Computed values

HISS predicts that Zn_Hf defect near the interface between amorphous HfO₂ and the amorphous InGaZn₄O₇ beneath it (1.1 Å into the amorphous HfO2 from interface 2, at a site bonded to 6 O) (remark: one site in one model; a metastable level in HSE06; involves a charge at which the stack's own anions bond to each other; the same calculation in HSE06 missed its lab check) has an ε(0/-1) − E_VBM, a-InGaZn₄O₇ of 1.95 eV.
HISS gives carbon substituting for oxygen together with added hydrogen near the amorphous Al₂O₃/amorphous InGaZn₄O₇ interface (1.9 Å into the amorphous InGaZn4O7 from interface 1) (remark: one site in one model; a metastable level in HSE06; the passivant doesn't stay bonded at the defect; its depth differs with its charge; the same calculation in HSE06 missed its lab check) an ε(+2/+1) − E_VBM, a-InGaZn₄O₇ of 2.20 eV.